Simulation summary

Crystal, Symmetry, Case, Method, Remark, Result, expt.
Al4CuPt, No. 166, "(11-20) surface, t_film = 6.2 Å", PBE, doubtful: it includes the strain energy of another functional's geometry, γ_surf 1.4 J/m2, -
zuktamrurite (iron diphosphide), -, -, r²SCAN, -, a 4.925 angstrom; b lattice parameter 5.630 angstrom; cell length c 2.716 angstrom, "a = 4.99 Å (oP6, on the paper's own axes)"
4H-cadmium iodide, -, "Te-for-I substitution (site 1 of 2), 1 out of 16", MACE-MPA-0+D3(BJ) (machine-learned potential), -, substitutional energy 1.6 eV, -
Si2CGe, No. 25, -, PBE, -, DOS near E_F (about ±0.4 eV) 0.128 states/eV per atom, -
fluorite-type platinum dialuminide, No. 225, "(110) surface, t_film = 12.6 Å", PW91, -, calculated bandgap 0.0 eV, "bulk PtAl2 (Fm-3m): band gap 0 eV (a metal, no gap)"
Pb3CaI8, No. 164, -, PBEsol+D3(BJ), -, calculated bandgap 2.6 eV, -
HgP4, No. 14, "(010) surface, t_film = 7.8 Å", PBEsol, -, EA 4.5 eV, -
ordered Si0.375Ge0.625, No. 215, "neutral Ge vacancy (next to 4 Ge), in the silicon-rich limit, using a cell of 32 atoms", PBE, -, formation energy E_f 2.7 eV, -